DFT results

Within RPBE//r²SCAN+rVV10, initially bare rutile-phase SnO₂(110) with O replaced by Br (2 Br per O) at an areal density of 3.1 O nm⁻² (lateral cell area of 1.29 nm²) (remark: sensitive to the slab's thickness) is found to have a vacuum level shift relative to the unmodified surface, referenced to the electrostatic potential deep in the slab of 0.09 eV.